DFT results

[N12] monoclinic Ca₂Co₂BSi (C2/m): density of states N(E) averaged over approximately E_F ± 0.4 eV = 0.540 states/eV per atom
[HISS] tetragonal AgZn₂InO₄ (I4̄2m): atomic volume = 14 Å3/atom
[GGA-PBEsol] Ta4CoSi (I422), -1.6% uniaxial strain along [110]: density of states N(E) averaged over approximately E_F ± 0.2 eV = 0.871 states/eV per atom, total energy per atom referenced to zero strain = 3.828 meV atom⁻¹, tension-positive uniaxial stress = -5.094 GPa
[GGA-PBEsol] ZrAuMg4 (P6/mmm): atomic volume = 20 Å3/atom